Compound; Case; Theory; Remark; ¹⁷O QCC (C_Q) [MHz]; Electric field gradient asymmetry parameter
a-InGaZnO4; "O atom (bonded to 2 Ga and 2 Zn; to 2 Ga and 1 Zn without the defect; 3.66 Å from the defect) at an O vacancy (charge +2; the missing O was bonded to 1 Ga and 2 Zn; nearest metals Zn at 1.9 Å, Ga at 2.1 Å, Zn at 2.6 Å, Zn at 2.8 Å and Zn at 3.3 Å)"; r2SCAN; "such values missed their lab check; a learned potential made the glass"; 2.52; 0.39